crystal  symmetry  case  method  calculated band gap E<sub>g</sub> [eV]
beta-Ge3N4  P63/m  -  GGA-PBE  1.86
K6ZnSe4  P63mc  at 0.5 GPa  r²SCAN  2.14